Simulation summary

N interstitial at the (011) twin boundary of MnP-type NiSi, with 1.51 solute atoms per square nanometre
functional: DFT-r2SCAN
remark: not checked against measurements
segregation energy from the same sort of site in bulk NiSi (negative if bound) (most stable site): -0.48 eV